First-principles data

Within r²SCAN shifted to the HSE06 gap, NaCaBeF₅ (C2/c) is found to have a long-wavelength index of refraction of 1.35, a high-frequency dielectric constant of 1.83, an index of refraction n for 589 nm light of 1.36, a birefringence in the long-wavelength limit of 0.016, an optical anisotropy Δn (589 nm) of 0.017 and an Abbe value of 110. La₃YSe₆ (R3̄) was studied in r²SCAN+rVV10 shifted to the HSE06 gap, where its long-wavelength index of refraction equals 2.43, its high-frequency dielectric constant equals 5.89, its index of refraction n for 589 nm light equals 2.60, its birefringence in the long-wavelength limit equals 0.044, its optical anisotropy Δn (589 nm) equals 0.050 and its Abbe value equals 11. SrSc2O4 (C2/c) was studied in r²SCAN shifted to the HSE06 gap, where its long-wavelength index of refraction equals 1.93, its high-frequency dielectric constant equals 3.71, its index of refraction n for 589 nm light equals 1.96, its birefringence in the long-wavelength limit equals 0.020, its optical anisotropy Δn (589 nm) equals 0.022 and its Abbe value equals 40. Na3ScSi2O7 (Pnma) was studied in r²SCAN shifted to the HSE06 gap, where its long-wavelength index of refraction equals 1.62, its high-frequency dielectric constant equals 2.61, its index of refraction n for 589 nm light equals 1.63, its birefringence in the long-wavelength limit equals 0.011, its optical anisotropy Δn (589 nm) equals 0.012 and its Abbe value equals 51. Ac₂MgMoO₆ (P1̄) was studied in r²SCAN+U shifted to the HSE06 gap, where its long-wavelength index of refraction equals 2.17, its high-frequency dielectric constant equals 4.70, its index of refraction n for 589 nm light equals 2.23, its birefringence in the long-wavelength limit equals 0.070, its optical anisotropy Δn (589 nm) equals 0.082 and its absorption threshold for vertical transitions at α = 1 μm⁻¹ equals 3.61 eV. Cd₂MnBr₆ (P3̄1m) was studied in r²SCAN+U+rVV10 shifted to the HSE06 gap, where its long-wavelength index of refraction equals 1.98, its high-frequency dielectric constant equals 3.93, its index of refraction n for 589 nm light equals 2.03, its birefringence in the long-wavelength limit equals 0.038, its optical anisotropy Δn (589 nm) equals 0.042 and its Abbe value equals 27. K₃Re₂OBr₁₀ (I422) was studied in r²SCAN+rVV10 shifted to the HSE06 gap, where its long-wavelength index of refraction equals 2.28, its high-frequency dielectric constant equals 5.19, its index of refraction n for 589 nm light equals 2.79, its birefringence in the long-wavelength limit equals 0.430, its optical anisotropy Δn (589 nm) equals 1.014 and its absorption threshold for vertical transitions at α = 1 μm⁻¹ equals 1.32 eV. Ca2TiO4 (Fddd) was studied in r²SCAN shifted to the HSE06 gap, where its long-wavelength index of refraction equals 1.85, its high-frequency dielectric constant equals 3.42, its index of refraction n for 589 nm light equals 1.88, its birefringence in the long-wavelength limit equals 0.075, its optical anisotropy Δn (589 nm) equals 0.082 and its Abbe value equals 38. Fr₄PoS (P4/mmm) was studied in r²SCAN+rVV10 shifted to the HSE06 gap, where its long-wavelength index of refraction equals 2.03, its high-frequency dielectric constant equals 4.11, its index of refraction n for 589 nm light equals 2.22, its birefringence in the long-wavelength limit equals 0.024, its optical anisotropy Δn (589 nm) equals 0.036 and its absorption threshold for vertical transitions at α = 1 μm⁻¹ equals 2.44 eV. Cs2BeCrS4 (Fddd) was studied in r²SCAN+rVV10 shifted to the HSE06 gap, where its long-wavelength index of refraction equals 2.08, its high-frequency dielectric constant equals 4.33, its index of refraction n for 589 nm light equals 2.24, its birefringence in the long-wavelength limit equals 0.195, its optical anisotropy Δn (589 nm) equals 0.262 and its absorption threshold for vertical transitions at α = 1 μm⁻¹ equals 2.50 eV. Within r²SCAN+rVV10 shifted to the HSE06 gap, C₁₂H₁₇IO₃ (P2₁) is found to have a long-wavelength index of refraction of 1.67, a high-frequency dielectric constant of 2.79, an index of refraction n for 589 nm light of 1.70, a birefringence in the long-wavelength limit of 0.129, an optical anisotropy Δn (589 nm) of 0.143 and an Abbe value of 38. KBeAs (Pnma) was studied in r²SCAN shifted to the HSE06 gap, where its long-wavelength index of refraction equals 2.42, its high-frequency dielectric constant equals 5.87, its index of refraction n for 589 nm light equals 2.71, its birefringence in the long-wavelength limit equals 0.391, its optical anisotropy Δn (589 nm) equals 0.609 and its absorption threshold for vertical transitions at α = 1 μm⁻¹ equals 2.84 eV.